Computed values

Task: estimate the transition-state theory on HSE06-D3(BJ)//r2SCAN+rVV10 result for H2 adsorbed on amorphous Si3N4 with 4.3 NH2 and 4.3 NH per nm², carrying the product of Mo(C6H6)2 → Mo(C6H6)* + C6H6 (1.16 nm² supercell, gas pressure 10 Pa) (remark: not checked against measurements; includes a rearrangement of the surface; one patch of a glass that a learned potential made; the adsorbed molecule has a nearly broken bond; the precursor's own reaction is doubtful; the slab has a lower form).
Answer: base-10 logarithm of the equilibrium fractional coverage of the intact adsorbate at 250 °C, without reactions -9.0

Task: estimate the r²SCAN result for Al<sub>0.75</sub>Sc<sub>0.25</sub>N with 8.33% cation-site Y doping in the layered-hexagonal (h-BN-type) phase, layers held planar (film constrained in plane to the (0001) net of the wurtzite phase, equibiaxial strain +2%, alloy modeled by one Al<sub>32</sub>Sc<sub>12</sub>Y<sub>4</sub>N<sub>48</sub> SQS) (remark: not checked against measurements).
Answer: cell length a 3.353 Å and lattice constant c 4.485 Å

Q: What does RPBE//r2SCAN+rVV10 give for the reaction Ge-H* + WF6 → Ge-WF5* + HF (ligand exchange on a hydrogen-ended surface) on Ge(100)-(2×1) with H-Ge-Ge-H surface dimers (A = 1.28 nm² per surface cell) (remark: not checked against measurements)?
A: The energy of adsorption before reaction, with negative values for bound states is 0.20 eV, the energy of the separated products relative to the separated reactants is 1.29 eV, the reaction energy from separated reactants to adsorbed products, before desorption is 1.43 eV and the product desorption energy is -0.14 eV.

Task: estimate the r2SCAN-D4/SMD//B3LYP-D4 result for the aqueous cleavage of the Si-N bond of Si(NH2)-NH at a corner of the cage Si4(NH)6, whose other corners bear H (a cluster model of silicon nitride) by water (extra explicit H2O: 3, medium: pure water, mechanism: associative) (remark: this method missed its lab check; ωB97M-V's Si-N barriers are far below those from measured etch rates).
Answer: free energy of activation ΔG<sub>act</sub> (25 °C, max. rise from reactants or any prior minimum) 68.4 kJ/mol and log10(k<sub>Eyring</sub>/s⁻¹) per bond at 25 °C in pure water 0.8

Task: estimate the DD-RSH-CAM result for interstitial Ag in ZnInGaO4 (space group R3m).
Answer: nearest-neighbour Ag–O distance, charge state +3 2.12 Å, nearest-neighbour Ag–O distance, charge state +2 2.09 Å and nearest-neighbour Ag–O distance, charge state +1 2.22 Å

Task: estimate the CCSD(T) with measured sublimation enthalpies result for the reaction Ru(cymene)(chd)(g) + 32 H2O(g) → Ru(s) + 16 CO2(g) + 43 H2(g) (chd: 1,3-cyclohexadiene, cymene: p-cymene).
Answer: reaction enthalpy ΔH at T = 298 K 14.66 eV

Q: What does r²SCAN give for an O atom (bonded to 4 In; 3.49 Å from the defect) at interstitial H (charge -1; as a hydroxyl; nearest metals In at 2.4 Å, In at 2.5 Å, In at 2.6 Å, In at 2.7 Å and In at 2.9 Å) in amorphous In-Ga-Zn-O (In:Ga:Zn = 10:1:1) (remark: not checked against measurements; a learned potential made the glass; the structure isn't a minimum in HSE06; it may ionize in a larger cell; metals trap two of the electrons, and in HSE06 such forms are almost never as stable as charge +1; includes a lasting rearrangement of the glass; without the cell's charged background, about 0.2 eV higher per unit of positive charge; with the core hole its sign may differ)?
A: The ΔE<sub>B</sub>(O 1s, initial state) with respect to the pristine-film O average is 0.07 eV and the initial-state chemical shift of the O 1s XPS binding energy from the same atom's defect-free value is -0.05 eV.

Q: What does optB86b-vdW on r2SCAN geometries give for substitutional Ta on the Al site (Ta<sub>Al</sub>) in scandium trialuminide (space group Pm-3m) (rich limits from the elemental reference phases or the onset of spontaneous vacancy formation, neglecting secondary compound phases) (remark: not checked against measurements)?
A: The heat of solution of bulk tantalum at the Al-rich limit is 1.26 eV and the heat of solution of bulk tantalum at the Sc-rich limit is 0.62 eV.

Task: estimate the HSE result for substitutional Pb on the Mo site (Pb<sub>Mo</sub>) in 2H-moly disulfide (remark: spin-orbit coupling matters here, and is left out).
Answer: trap level E<sub>t</sub> − E<sub>v</sub> (−1/0) 0.38 eV, trap depth E<sub>c</sub> − E<sub>t</sub> (−1/0) 1.07 eV, trap level E<sub>t</sub> − E<sub>v</sub> (−2/−1) 0.98 eV and trap depth E<sub>c</sub> − E<sub>t</sub> (−2/−1) 0.47 eV

Q: What does RPBE on r2SCAN+rVV10 geometries give for Bi single atom + 2 V_Se2 (adjacent columns) in free-standing 1H-MoSe<sub>2</sub> monolayer (remark: not checked against measurements; leaving the opening costs more)?
A: The trans-sheet penetration energy barrier measured from the as-landed position is 2.45 eV.

Task: estimate the HISS + one-dimensional multiphonon theory with HSE06 coupling result for substitutional Li on the Ga site (Li<sub>Ga</sub>) in β-gallium sesquioxide (Ga site in a shell of 4 O, mean radius 1.84 Å, charge states 0 and -1 with net moments of 2 μB and 1 μB respectively) (remark: the host also self-traps holes; from an extrapolated curve; near or past the s-wave limit, so it only shows fast capture; such values missed their lab check badly, and real capture can be far faster).
Answer: hole trapping cross-section at room temperature, direct multiphonon mechanism, trap charge -1 before capture 1.2e-14 cm²

Task: estimate the transition-state theory on r2SCAN+rVV10 result for the reaction HfI4 → HfI3* + I* at a full inhibitor layer of (dimethylamino)trimethylsilane (bound by SiMe3(NMe2) → SiC5H14N* + ½ H2; 2.0 per nm²) on bare W(110) slab (1.48 nm² supercell, gas pressure 10 Pa) (remark: not checked against measurements; from a constrained structure, not a true saddle; the inhibitors move aside, over an unknown barrier; the rate leaves out the wait in a deeper state, so may be far too fast; the top may be a constrained point on the way into the layer; with estimated vibrations).
Answer: log10 of the site-normalised net rate (s⁻¹) at 150 °C, parallel reactions not considered 1.8, log10 of the site-normalised net rate (s⁻¹) at 250 °C, parallel reactions not considered 1.3 and log10 of the site-normalised net rate (s⁻¹) at 350 °C, parallel reactions not considered 0.9